First-principles data

| Formula | Space group | Method | Formation energy [eV atom⁻¹] |
|---|---|---|---|
| Al19Cu6S32 | P-42m | r2SCAN | -1.1 |
| Au5Be10Rh7 | R-3m | r2SCAN | -0.5 |